## CsRbCaBr4 (space group I4mm), on the lattice of CsRbCaCl4
r2SCANh results
calculated direct gap Eg,dir: 5.958 eV

## In2Ga2S5Se (space group C2), -1.5% uniaxial strain along [100]
HSE results
calculated E_gap: 1.02 eV

## Zr4C2SSe (space group P-6m2)
r2SCAN+SOC results
mean density of states in a window of roughly ±0.2 eV centred on EF: 0.204 states/eV per atom

## RuSn2 (space group I4/mcm)
r2SCAN-L results
mean density of states in a window of roughly ±0.4 eV centred on EF: 0.680 states/eV per atom

## Ag2B2STe2Se (space group C2)
r²SCAN results
E_f: -0.04 eV atom⁻¹

## LuNi2Si2 (space group I4/mmm)
GGA-PBEsol results
density: 8.221 g/cm^3
average nearest-neighbor distance ⟨dNN⟩: 2.406 Å
a-axis length: 3.865 Å
c: 9.427 Å
mean distance between the nickel site and the 8 closest atoms: 2.498 Å

## BaNbP2O8 (space group C2/m), +2.25% uniaxial strain along [100]
r²SCAN results
remark: without LO-TO splitting
highest optical phonon frequency at Γ: 1184 1/cm

## Cd3Sn (space group Pm-3m)
r²SCAN results
E_f: 0.09 eV atom⁻¹